Simulation summary

Cd9Hg6Te2Se13 (Cm, No. 8), close pair by HSEsol (remark: doubtful: it includes the strain energy of another functional's geometry) => pair binding energy (negative = bound) -0.077 eV
Sr3Sn12P2Se13 (P1, No. 1), far pair by DFT-LDA (remark: doubtful: it includes the strain energy of another functional's geometry) => pair binding energy (negative = bound) 0.034 eV